DFT results

compound	symmetry	system	method	remark	result
rhombohedral zirconium monophosphide	R3m, rhombohedral	S-on-P substitution (site 2 of 2), on 1 of 14 sublattice sites	PBEsol	-	mean density of states in a window of roughly ±0.4 eV centred on E_F 0.314 states/eV per atom
monoclinic Y-Rh-Zn compound Y6RhZn	C2/m, monoclinic	Al-on-Zn substitution, on 1 of 4 sublattice sites	r2SCAN	-	mean density of states in a window of roughly ±0.4 eV centred on E_F 1.155 states/eV per atom
La2AgZn3Ga4	P-4m2	neutral Zn vacancy (4-fold site), 30-atom cell	r2SCAN+SOC	-	mean density of states in a window of roughly ±0.4 eV centred on E_F 0.430 states/eV per atom
hexagonal strontium palladium antimonide (SrPd6Sb4)	P-6m2, hexagonal	Y-on-Sr substitution, on 1 of 6 sublattice sites	PBEsol	-	mean density of states in a window of roughly ±0.4 eV centred on E_F 0.446 states/eV per atom
monoclinic W-Al compound WAl4	Cm, monoclinic	-	GAM	-	mean density of states in a window of roughly ±0.4 eV centred on E_F 0.338 states/eV per atom
SrTi4O8	R-3m	Mn substituting for Ti (site 1 of 2), 1 in 8	HSE06	doubtful: the cells may be in different spin or electronic states, so their differences needn't come from the stated change	mean density of states in a window of roughly ±0.4 eV centred on E_F 0.065 states/eV per atom; cell spin magnetic moment 6.999 Bohr magnetons
tetragonal Ti3V2CN4	I4mm, tetragonal	-	optB88-vdW	-	mean density of states in a window of roughly ±0.4 eV centred on E_F 0.523 states/eV per atom
Nb3Au2	I4/mmm	-	AM05	-	mean density of states in a window of roughly ±0.4 eV centred on E_F 0.648 states/eV per atom